Nd(C₄H₁₀O₄)Cl₃·6H₂O (P1̄) / r2SCAN+D4 / E_f -1.03 eV atom⁻¹
Pr1 S3 Sm1 (R3̄) / the Bethe-Salpeter equation for an X-ray absorption spectrum (on r2SCAN's bands) / S K-edge XANES first-peak cross section (BSE) 0.22 Mb
Nb1 Ni2 Sn2 Y1 (R3m) / r2SCAN's bands fitted to HSE06's (with spin-orbit coupling) / electronic band gap used (HSE06 hybrid functional, spin-orbit effects included) 0.58 eV
B2 Fe5 Si1 (I4/mcm) / r²SCAN / ρ_calc 6.92 g/cc / energy relative to competing phases -3 meV atom⁻¹ / cohesive energy 5.31 eV atom⁻¹ / density of states at the Fermi level 0.52 per eV per atom